DFT-r2SCAN predicts that an O atom (bonded to 4 In; 3.43 Å from the defect) at interstitial H (charge -1; as a hydroxyl; nearest metals Zn at 2.5 Å, In at 2.6 Å, In at 2.8 Å, In at 2.9 Å and In at 3.3 Å) in a-In–Ga–Zn–O with cation ratio In:Ga:Zn = 10:1:1 (remark: such values missed their lab check; a learned potential made the glass; it may ionize in a larger cell; metals trap two of the electrons, and in HSE06 such forms are almost never as stable as charge +1) has a quadrupole coupling C_Q of ¹⁷O of 2.03 MHz and a field-gradient asymmetry η of 0.52.

DFT-r2SCAN predicts that an O atom (bonded to 2 In and 2 Ga at 1.89 to 2.34 Å) in amorphous In-Ga oxide (In:Ga = 1:2) (defect-free, quenched sample 8) (remark: such values missed their lab check; a learned potential made the glass) has a quadrupole coupling C_Q of ¹⁷O of -2.99 MHz and a field-gradient asymmetry η of 0.88.

DFT-r2SCAN gives an O atom (bonded to 1 Ga and 3 Zn; 3.81 Å from the defect) at interstitial H (charge +1; as a hydroxyl; nearest metals In at 2.5 Å, Zn at 2.5 Å, Zn at 2.5 Å, Ga at 2.8 Å and Zn at 3.1 Å) in non-crystalline InGaZnO4 (remark: such values missed their lab check; a learned potential made the glass) a quadrupole coupling C_Q of ¹⁷O of -1.36 MHz and a field-gradient asymmetry η of 0.61.

DFT-r2SCAN predicts that an O atom (bonded to 4 Zn; 3.79 Å from the defect) at an O vacancy holding one H (charge +1; as H on metal; the missing O was bonded to 4 Zn; nearest metals Zn at 1.9 Å, Zn at 2.0 Å, Zn at 2.0 Å, Zn at 3.0 Å and Zn at 3.5 Å) in amorphous indium zinc oxide with an atomic In:Zn ratio of 1:3 (remark: such values missed their lab check; a learned potential made the glass) has a quadrupole coupling C_Q of ¹⁷O of 1.65 MHz and a field-gradient asymmetry η of 0.54.

LAK on r²SCAN geometries predicts that an O atom (bonded to 1 Ga and 2 Zn; 2.93 Å from the defect) at an O vacancy holding two H (charge +2; as one H on metal and a hydroxyl; the missing O was bonded to 1 In, 1 Ga and 1 Zn; nearest metals Zn at 1.9 Å, Ga at 2.1 Å, In at 2.9 Å, Ga at 3.3 Å and Ga at 3.3 Å) in a-In–Ga–Zn–O with cation ratio In:Ga:Zn = 1:2:1 (remark: such values missed their lab check; a learned potential made the glass) has a quadrupole coupling C_Q of ¹⁷O of 4.61 MHz.

HSE06 on r²SCAN geometries gives an O atom (bonded to 4 In; 3.65 Å from the defect) (the lower in coupling of 2 such) at interstitial H (charge -1; as a hydroxyl; nearest metals In at 2.5 Å, In at 2.6 Å, In at 2.6 Å, In at 2.7 Å and In at 3.0 Å) in non-crystalline In2O3 (remark: such values missed their lab check; a learned potential made the glass; it may ionize in a larger cell; metals trap two of the electrons, and in HSE06 such forms are almost never as stable as charge +1; includes a lasting rearrangement of the glass) a quadrupole coupling C_Q of ¹⁷O of -3.61 MHz.

DFT-r2SCAN predicts that an O atom (bonded to 3 Ga at 1.87 to 2.02 Å) in a-In–Ga–Zn–O with cation ratio In:Ga:Zn = 1:4:1 (defect-free, melt-quenched sample 5) (remark: such values missed their lab check; a learned potential made the glass) has a quadrupole coupling C_Q of ¹⁷O of 5.06 MHz and a field-gradient asymmetry η of 0.57.

HSE06 on r²SCAN geometries gives an O atom (bonded to 3 In and 1 Zn at 2.00 to 2.36 Å) in a-In–Ga–Zn–O with cation ratio In:Ga:Zn = 4:1:1 (defect-free, melt-quenched sample 6) (remark: such values missed their lab check; a learned potential made the glass) a quadrupole coupling C_Q of ¹⁷O of 2.99 MHz.

LAK on r²SCAN geometries gives an O atom (of a hydroxyl; neighbours Zn at 2.13 Å (which has 5 O), In at 2.21 Å (6 O), Zn at 2.21 Å (5 O); H at 0.965 Å; 0.96 Å from the defect) at interstitial H (charge -1; as a hydroxyl; nearest metals In at 2.7 Å, Zn at 2.7 Å, Zn at 2.7 Å, Ga at 2.9 Å and Zn at 3.0 Å) in a-In–Ga–Zn–O with cation ratio In:Ga:Zn = 2:1:2 (remark: such values missed their lab check; a learned potential made the glass; metals trap two of the electrons, and in HSE06 such forms are almost never as stable as charge +1; includes a lasting rearrangement of the glass) a quadrupole coupling C_Q of ¹⁷O of -7.47 MHz and a field-gradient asymmetry η of 0.59.

HSE06 on r²SCAN geometries gives an O atom (bonded to 2 In and 2 Zn; 2.87 Å from the defect) at an O vacancy holding one H (charge -1; as H on metal; the missing O was bonded to 2 In and 2 Zn; nearest metals Zn at 1.8 Å, In at 2.3 Å, In at 2.4 Å, Zn at 2.7 Å and Zn at 3.6 Å) in amorphous indium zinc oxide with an atomic In:Zn ratio of 1:5 (remark: such values missed their lab check; a learned potential made the glass; it may ionize in a larger cell; metals trap two of the electrons, and in HSE06 such forms are almost never as stable as charge +1) a quadrupole coupling C_Q of ¹⁷O of 2.73 MHz.

LAK on r²SCAN geometries predicts that an O atom (bonded to 2 In and 1 Ga; 3.78 Å from the defect) at interstitial H (charge -1; as H on metal; nearest metals Ga at 1.5 Å, Ga at 2.2 Å, Ga at 2.6 Å, Ga at 3.2 Å and Ga at 3.3 Å) in amorphous indium gallium oxide with an atomic In:Ga ratio of 1:5 (remark: such values missed their lab check; a learned potential made the glass; usually not the lowest form at this charge) has a quadrupole coupling C_Q of ¹⁷O of 5.35 MHz.

HSE06 on r²SCAN geometries gives an O atom (bonded to 1 In, 2 Ga and 1 Zn; 3.10 Å from the defect) at interstitial H (charge -1; as a hydroxyl; nearest metals Ga at 2.6 Å, Ga at 2.6 Å, Ga at 2.8 Å, Ga at 3.4 Å and Zn at 3.4 Å) in a-In–Ga–Zn–O with cation ratio In:Ga:Zn = 2:3:1 (remark: such values missed their lab check; a learned potential made the glass; it may ionize in a larger cell; metals trap two of the electrons, and in HSE06 such forms are almost never as stable as charge +1) a quadrupole coupling C_Q of ¹⁷O of -2.34 MHz.

LAK on r²SCAN geometries predicts that an O atom (bonded to 1 In and 2 Ga; to 2 In and 2 Ga without the defect; 3.68 Å from the defect) at an O vacancy (charge 0; the missing O was bonded to 2 In and 2 Zn; nearest metals Zn at 1.4 Å, Zn at 1.5 Å, In at 2.4 Å, In at 2.6 Å and Zn at 3.6 Å) in a-In–Ga–Zn–O with cation ratio In:Ga:Zn = 3:1:1 (remark: such values missed their lab check; a learned potential made the glass) has a quadrupole coupling C_Q of ¹⁷O of 4.40 MHz.

LAK on r²SCAN geometries predicts that an O atom (bonded to 3 In and 1 Ga; 2.82 Å from the defect) at an O vacancy holding one H (charge -1; as H on metal; the missing O was bonded to 2 In and 1 Ga; nearest metals In at 1.9 Å, In at 2.0 Å, Ga at 2.8 Å, In at 3.4 Å and In at 3.4 Å) in amorphous In-Ga oxide (In:Ga = 2:1) (remark: such values missed their lab check; a learned potential made the glass; it may ionize in a larger cell; metals trap two of the electrons, and in HSE06 such forms are almost never as stable as charge +1; includes a lasting rearrangement of the glass) has a quadrupole coupling C_Q of ¹⁷O of 2.64 MHz.

LAK on r²SCAN geometries gives an O atom (bonded to 1 In, 1 Ga and 1 Zn; 3.72 Å from the defect) at an O vacancy with one H 3.4 Å away (charge -1; as H on metal; the missing O was bonded to 1 Ga and 2 Zn; the metals nearest to the vacant site are Zn at 1.6 Å, Zn at 1.7 Å, Zn at 2.1 Å, Zn at 2.2 Å and Zn at 3.3 Å) in amorphous In-Ga-Zn oxide (In:Ga:Zn = 1:1:4) (remark: such values missed their lab check; a learned potential made the glass; it may ionize in a larger cell; metals trap two of the electrons, and in HSE06 such forms are almost never as stable as charge +1; includes a lasting rearrangement of the glass) a quadrupole coupling C_Q of ¹⁷O of 4.49 MHz.

LAK on r²SCAN geometries predicts that an O atom (bonded to 4 In; 3.06 Å from the defect) at interstitial H (charge -1; as H on metal; nearest metals In at 1.8 Å, Ga at 2.1 Å, In at 2.7 Å, In at 2.9 Å and In at 3.3 Å) in amorphous indium gallium oxide with an atomic In:Ga ratio of 3:1 (remark: such values missed their lab check; a learned potential made the glass; usually not the lowest form at this charge) has a quadrupole coupling C_Q of ¹⁷O of -1.43 MHz.

HSE06 on r²SCAN geometries predicts that an O atom (bonded to 4 Zn at 1.95 to 1.97 Å) in amorphous gallium zinc oxide with an atomic Ga:Zn ratio of 1:5 (defect-free, melt-quenched sample 7) (remark: such values missed their lab check; a learned potential made the glass) has a quadrupole coupling C_Q of ¹⁷O of 1.16 MHz.

LAK on r²SCAN geometries predicts that an O atom (of a hydroxyl; neighbours Zn at 2.07 Å (which has 4 O), Zn at 2.09 Å (4 O), Zn at 2.20 Å (4 O); H at 0.976 Å; 0.98 Å from the defect) at interstitial H (charge -1; as a hydroxyl; nearest metals Zn at 2.5 Å, Zn at 2.6 Å, Zn at 2.6 Å, In at 2.7 Å and In at 2.7 Å) in amorphous In-Zn oxide (In:Zn = 1:2) (remark: such values missed their lab check; a learned potential made the glass; it may ionize in a larger cell; metals trap two of the electrons, and in HSE06 such forms are almost never as stable as charge +1; includes a lasting rearrangement of the glass) has a quadrupole coupling C_Q of ¹⁷O of -6.24 MHz and a field-gradient asymmetry η of 0.25.

HSE06 on r²SCAN geometries predicts that an O atom (neighbours Zn at 2.02 Å (which has 4 O), In at 2.15 Å (6 O), Zn at 2.16 Å (4 O), In at 2.26 Å (6 O); 3.03 Å from the defect) at interstitial H (charge -1; as H on metal; nearest metals Zn at 1.6 Å, Zn at 2.2 Å, Zn at 2.7 Å, In at 2.8 Å and Zn at 3.0 Å) in amorphous indium zinc oxide with an atomic In:Zn ratio of 2:1 (remark: such values missed their lab check; a learned potential made the glass; usually not the lowest form at this charge; includes a lasting rearrangement of the glass) has a quadrupole coupling C_Q of ¹⁷O of 3.84 MHz and a field-gradient asymmetry η of 0.44.

HSE06 on r²SCAN geometries predicts that an O atom (bonded to 1 In and 2 Ga; 3.98 Å from the defect) at interstitial H (charge +1; as a hydroxyl; nearest metals In at 2.5 Å, Ga at 2.5 Å, Ga at 2.7 Å, Ga at 3.1 Å and Ga at 3.1 Å) in amorphous indium gallium oxide with an atomic In:Ga ratio of 1:1 (remark: such values missed their lab check; a learned potential made the glass; includes a lasting rearrangement of the glass) has a quadrupole coupling C_Q of ¹⁷O of -6.00 MHz.

HSE06 on r²SCAN geometries gives an O atom (bonded to 3 Ga at 1.87 to 1.92 Å) (the higher in coupling of 2 such) in amorphous Ga2O3 (defect-free, quenched sample 8) (remark: such values missed their lab check; a learned potential made the glass) a quadrupole coupling C_Q of ¹⁷O of 6.73 MHz.

DFT-r2SCAN gives an O atom (bonded to 2 Ga and 1 Zn; 3.95 Å from the defect) at interstitial H (charge -1; as H on metal; nearest metals Ga at 1.5 Å, Zn at 2.2 Å, Ga at 2.7 Å, Ga at 3.2 Å and Zn at 3.7 Å) in amorphous gallium zinc oxide with an atomic Ga:Zn ratio of 2:1 (remark: such values missed their lab check; a learned potential made the glass; usually not the lowest form at this charge) a quadrupole coupling C_Q of ¹⁷O of -4.99 MHz and a field-gradient asymmetry η of 0.85.

DFT-r2SCAN predicts that an O atom (bonded to 1 Ga and 3 Zn; 2.92 Å from the defect) at interstitial H (charge -1; as a hydroxyl; nearest metals Zn at 2.2 Å, Zn at 2.5 Å, Ga at 2.7 Å, Ga at 2.8 Å and Ga at 3.0 Å) in amorphous gallium zinc oxide with an atomic Ga:Zn ratio of 1:1 (remark: such values missed their lab check; a learned potential made the glass; metals trap two of the electrons) has a quadrupole coupling C_Q of ¹⁷O of 2.92 MHz and a field-gradient asymmetry η of 0.76.

LAK on r²SCAN geometries predicts that an O atom (bonded to 3 In and 1 Zn; 3.76 Å from the defect) at an O vacancy with one H 2.9 Å away (charge -1; as H on metal; the missing O was bonded to 1 In, 1 Ga and 2 Zn; the metals nearest to the vacant site are Ga at 1.7 Å, In at 1.9 Å, Zn at 2.2 Å, Zn at 2.3 Å and In at 3.6 Å) in amorphous In-Ga-Zn oxide (In:Ga:Zn = 3:2:1) (remark: such values missed their lab check; a learned potential made the glass; it may ionize in a larger cell; metals trap two of the electrons, and in HSE06 such forms are almost never as stable as charge +1) has a quadrupole coupling C_Q of ¹⁷O of 2.50 MHz.